Calculated properties

Task: estimate the PBEsol on HSE06 geometries result for the Fe_Si defect in 4H-CSi (P6₃mc, No. 186) (4H polytype, charge +1, spin 3/2, on the hexagonal site of Si, about C3v symmetry, nucleus: C with 4 Si at 1.88 to 1.89 Å, 4.74 Å from the atom with the most spin, mean of 3 alike) (remark: the ground state is unsure; not a gapped ground state in this method).
Answer: ¹³C isotropic hyperfine parameter a_iso 2.18 MHz, dipolar ¹³C hyperfine coupling constant T (A∥ = a_iso + 2T) 0.69 MHz and Voronoi spin population of the atom 0.016 electrons